Computed values

crystal & system & functional & remark & result \\
\hline
amorphous HfO2 film surface with an areal OH density of 6.7/nm² & reaction O-[C5H13O2Si]* + Hf(NMe2)4 → O-Hf(NMe2)3* + [C5H13O2Si]NMe2* (Hf(NMe2)4 = tetrakis(dimethylamido)hafnium) at a full inhibitor layer of trimethoxy(propyl)silane (bound by Si(nPr)(OMe)3 + H* → SiC5H13O2* + CH4O; 2.5 per nm²), less one molecule per cell,, surface cell area 1.19 nm² & HSE06-D3(BJ)//r2SCAN+rVV10 & not checked against measurements; from a constrained structure, not a true saddle; one patch of a glass that a learned potential made; the true top may be higher & transition-state energy relative to the separated reactants 0.52 eV; activation energy Ea referenced to the adsorbed state 1.54 eV \\
a-Al2O3 & reaction Al-O + NH3 → Al-NH2 + H-O of one molecule with one Al-O bond, one bond selected for low ETS, r = 1.88 Å, CN(attacked Al) = 5 O, CN(leaving O) = 3 Al, θ(Al–O–Al) = 94° and 131° relative to the bond & r2SCAN on r2SCAN+rVV10 geometries & barely checked against measurements; a learned potential made the glass; other bonds change too; probably about 0.2 eV too low, to judge by coupled cluster on molecules; the search is unsure in glasses with a metal; the attacked bond doesn't fully break & reaction barrier measured from the free molecule and the empty glass 0.67 eV \\
amorphous SiO2 with 4.1 OH per nm² & reaction O-H* + MoO2Cl2 → O-MoO2Cl* + HCl at a full inhibitor layer of butyltrihydroxysilane (bound by Si(nBu)(OH)3 + H* → SiC4H11O2* + H2O; 2.8 per nm²), less one molecule per cell,, 1.45 nm² cell & ωB97M-V//r2SCAN+rVV10 & not checked against measurements; one patch of a glass that a learned potential made; the slab has a lower form & transition-state energy relative to the separated reactants -0.47 eV; activation energy Ea referenced to the adsorbed state 0.58 eV; reaction energy with the products still adsorbed, referenced to the separated reactants -0.99 eV; E(separated products) − E(separated reactants) -0.57 eV \\
pristine Ru(0001) & reaction [C6H6N]* + Hf(MeCp)2Me(OMe) → Me* + [C6H6N]Hf(MeCp)2(OMe)* (Hf(MeCp)2Me(OMe) = methoxo(methyl)bis(methylcyclopentadienyl)hafnium) at a full inhibitor layer of aniline (bound by aniline → C6H6N* + ½ H2; 1.9 per nm²), surface cell area 1.57 nm² & r2SCAN+rVV10 & not checked against measurements & transition-state energy relative to the separated reactants -0.46 eV; activation energy Ea referenced to the adsorbed state 0.65 eV; reaction energy with the products still adsorbed, referenced to the separated reactants -1.65 eV \\
pristine W(110) & reaction Hf(NMe2)4 → C8H23HfN4* + H* (by C-H scission; Hf(NMe2)4 = tetrakis(dimethylamido)hafnium) at a full inhibitor layer of butylphosphonic acid (bound by BuPO3H2 → PC4H10O3* + ½ H2; 5.4 per nm²), less one molecule per cell,, surface cell area 1.48 nm² & r2SCAN+rVV10 & not checked against measurements; from a constrained structure, not a true saddle; the reference layer relaxed to a lower form & transition-state energy relative to the separated reactants 3.34 eV; activation energy Ea referenced to the adsorbed state 4.07 eV; shift of the transition-state energy by the inhibitor, inhibited less uninhibited surface, each at its best site 6.96 eV \\
amorphous Si3N4 with surface densities of 4.3 NH2 and 4.3 NH per nm² & reaction N-H* + MoO2Cl2 → N-MoO2Cl* + HCl at a full inhibitor layer of acetic acid (bound by AcOH + NH2* → C2H3O2* + NH3; 4.3 per nm²), surface cell area 1.16 nm² & HSE06-D3(BJ)//r2SCAN+rVV10 & not checked against measurements; its edge-sharing tetrahedra may be unusually reactive; one patch of a glass that a learned potential made; the slab has a lower form & transition-state energy relative to the separated reactants 0.39 eV; activation energy Ea referenced to the adsorbed state 1.51 eV; reaction energy with the products still adsorbed, referenced to the separated reactants -0.37 eV; E(separated products) − E(separated reactants) -0.05 eV \\
bare TiN(100) & reaction [C5H4N]* + MoF6 → F* + [C5H4N]MoF5* at a full inhibitor layer of pyridine (bound by pyridine → C5H4N* + ½ H2; 4.5 per nm²), 1.78 nm² cell & optB88-vdW//r2SCAN+rVV10 & not checked against measurements; from a constrained structure, not a true saddle; the top may be a constrained point on the way into the layer & transition-state energy relative to the separated reactants 0.37 eV \\